Formula	Symmetry	System	Functional	Remark	Result
α-quartz silicon dioxide	-	C_{Si}-Ge_{Si} associate, net spin 0 μB at charge 0 and 1 μB at charge -1	r²SCAN	one charge is never the lowest (negative U); one vibration describes it poorly; from an extrapolated curve; such values missed their lab check	electron–phonon coupling strength (Huang–Rhys factor) in charge state -1, from the geometry of charge state 0 80
germanium oxide	P42/mnm, tetragonal	(100) cleavage, rutile-type structure, cut between atomic planes 0.50 Å apart, with O outermost on both sides	r2SCAN+rVV10 on r2SCAN geometries	not checked against measurements	relaxed W_sep (1×1 cell, total for the two surfaces) 2.94 J m⁻²; unrelaxed cleavage energy (total for both faces) 4.15 J m⁻²; maximum traction under rigid separation (estimated at the r2SCAN peak-traction opening) 31.9 GPa
indium(III) phosphide	F-43m, cubic	Be interstitial at the P-core 90° Shockley partial dislocation, Burgers vector 1/6⟨112⟩, line along ⟨110⟩, glide plane (111), core structure: glide set, with the double-period reconstruction, one defect per 16.7 Å of line	r²SCAN	this method missed its lab check in Si	Eb to the dislocation (Eb > 0 attractive), EF at midgap, q_core = 0, q_bulk = +2 1.28 eV
a-In-Ga-O (cation ratio In:Ga = 1:2)	-	O atom (neighbours Ga at 1.89 Å (which has 5 O), In at 2.06 Å (5 O), In at 2.13 Å (5 O)), defect-free, quenched sample 5, 1 eV broadening, energy scale calibrated to ZnO's measured peak	r2SCAN with half a core hole	not checked against measurements; a learned potential made the glass	O K-edge absorption cross section at the 1st of 2 peaks 1.18 Mb; O K-edge absorption cross section at the 2nd of 2 peaks 0.95 Mb
zinc telluride	-	Sb_{Zn}, in its lowest form at each charge	HSE06	not checked against measurements	(+1/0) level relative to the valence band maximum 1.40 eV; pressure derivative of the (+1/0) level position above the valence-band maximum -32 meV/GPa; pressure coefficient of the (+1/0) transition level relative to the conduction band, as depth below the CBM 141 meV/GPa
ScF3(100) (6-fold coordinated site)	-	reaction ScI3* → Sc vacancy + ScI3(g) at a top Sc atom (originally bonded to 6 F), 1.62 nm² cell	r2SCAN+rVV10	not checked against measurements; a state may be metastable; includes a rearrangement of the surface; the vacancy's form may be peculiar to r2SCAN+rVV10	energy change on desorption of the etch product 4.21 eV
interstitial N2 molecule in a-InZnO with In:Zn = 1:2	-	mean over sites beside voids	DD-PBE0 + transition-state theory with r2SCAN prefactors	a learned potential made the glass; not checked against measurements; a lower hop is often missed; one hop doesn't show how mobile it is	log10 k for the minimum-barrier hop of N2 to a new site (k in s⁻¹), q = 0, at 100 °C -9.7; log10 k for the minimum-barrier hop of N2 to a new site (k in s⁻¹), q = 0, at 250 °C -3.1; log10 k for the minimum-barrier hop of N2 to a new site (k in s⁻¹), q = 0, at 400 °C 0.5
Ti2CN	I41/amd, tetragonal	Ge_{N}, an ordered alloy	PBEsol on r2SCAN geometries	not checked against measurements	dissolution energy of Ge with bulk Ge and N2 as reference states 6.32 eV